- Ru7Co (P-6m2): DFT-r2SCAN density of states within about 0.2 eV of the Fermi level 0.834 states/eV per atom, spin polarisation near the Fermi level -5.22 %, shear modulus (Hill average) 182.7 GPa, Young's modulus (Hill average) 458.7 GPa, elastic constant C11 569.1 GPa, elastic constant C12 196.2 GPa
- MgYPt2, (110) surface slab, about 7 Å thick: rev-vdW-DF2 computed band gap 0.00 eV
- VGa3 (I4/mmm): DFT-PBEsol lowest optical phonon at the zone centre (negative if imaginary) 127.4 cm⁻¹
- Co3PtNi2 (I41/amd), (001) surface, 21.0 Å film: DFT-r2SCAN density of states within about 0.2 eV of the Fermi level 0.799 states/eV per atom, spin polarisation near the Fermi level -67.07 %, largest spin moment on one atom 2.190 μB
- Nb5Ge (Cmmm), neutral Nb vacancy (site 1 of 3), 24-atom cell, Ge-rich: DFT-HSE06 (remark: doubtful: it includes the strain energy of another functional's geometry) defect formation energy 1.77 eV
- Fr2Zn2Te3 (C2/m), (010) surface, 8.9 Å film: r2SCAN+D3(BJ) (remark: doubtful: the cells may differ in a second way, such as a distortion that only some of them made, so their differences needn't come from the stated change) ionization potential 4.54 eV
- (010) PtAg3 surface (C2/m), 4.2 Å film: BEEF-vdW (remark: doubtful: it includes the strain energy of another functional's geometry) surface energy 1.09 J/m²
- Ca2FePbO6 (P21/c), Na substituting for Ca, 1 in 8: DFT-HSE06 (remark: not the ground state) lattice constant a 5.435 Å, lattice constant b 5.706 Å, lattice constant c 9.428 Å, mean distance from the doped site to its 8 nearest neighbours 2.599 Å, change in volume per atom -1.543 %
- (110) MoCo2Al surface (P4/mmm), 5.7 Å film: DFT-r2SCAN work function 4.67 eV
- (10-11) PbHfO3 surface (R-3), 13.9 Å film: HISS ionization potential 6.18 eV
- Al2In3GaN2As4 (Cm): DFT-PBEsol density of states within about 0.4 eV of the Fermi level 0.228 states/eV per atom
- (010) MgHgS2 surface (Cm), 9.4 Å film: WC (remark: doubtful: the cell's symmetry or starting geometry may have kept it from a lower structure) ionization potential 5.60 eV
- TiNb3C2As2 (P3m1), (11-20) surface, 8.2 Å film: BEEF-vdW computed band gap 0.00 eV
- Ir3CuAl4 (P4/mmm): MACE-MPA-0 (machine-learned potential) elastic constant C44 117.1 GPa, Poisson's ratio (Hill average) 0.317, longitudinal speed of sound in a polycrystal 5.494 km/s, transverse speed of sound in a polycrystal 2.843 km/s, elastic Debye temperature 398.1 K
- Bi3SbGa2Te9 (Cm), two-dimensional crystal, 1 layer: DFT-HSE06 computed smallest direct gap 1.046 eV
- RhSnPb (Ima2): LAK density of states within about 0.4 eV of the Fermi level 0.445 states/eV per atom
- AuSn2Sb (R3m): MS-B86bl (remark: doubtful) density of states within about 0.4 eV of the Fermi level 0.515 states/eV per atom
- Ru3RhPt2 (P3m1): DFT-PBEsol volume 14.0 Å³ per atom
- Hf2ZrTiTe8, neutral vacancy on the Te sublattice (next to 2 Hf and 1 Ti) in a sheet, 36-atom cell: DFT-HSE06 density of states within about 0.4 eV of the Fermi level 0.323 states/eV per atom
- Ca5Sn3H (Fmmm), neutral Ca vacancy (4-fold site), 36-atom cell: DFT-r2SCAN density of states within about 0.4 eV of the Fermi level 0.468 states/eV per atom
- Ta4CdRh11 (Ama2), far pair: WC density of states within about 0.4 eV of the Fermi level 0.589 states/eV per atom
- Mo4IrPt2Ni (Amm2): DFT-PBEsol volume 14.4 Å³ per atom
- GeSi4C4Sn (Cm), neutral C-on-Si antisite (4-fold site), 30-atom cell: DFT-PBEsol (remark: doubtful: the cells may differ in a second way, such as a distortion that only some of them made, so their differences needn't come from the stated change) density of states within about 0.4 eV of the Fermi level 0.106 states/eV per atom
- RhSn2 (I4/mcm), Zr substituting for Rh, 1 in 8: PET-MAD-S 1.6 (machine-learned potential) substitution energy 0.68 eV